First-principles data

When ordered WTe₁.₇₅S₀.₂₅ in Pm, monoclinic (-0.75% equibiaxial strain in (001)) is calculated with optB88-vdW, the calculated band gap is 0.0 eV.